Simulation summary

AsO8Sc2V (I-4m2) / mBEEF / ΔEf -2.8 eV per atom
Mg6SSeTe4 (Cm) / rMS-RPBEl / ΔEf -1.0 eV per atom